Computed values

## silicon carbide (11-20) surface in No. 156, slab thickness = 6.2 Å
GGA-PBE results
remark: doubtful
workfunction: 4.78 eV
expt.: SiC (phase not stated): work function = 4.4 eV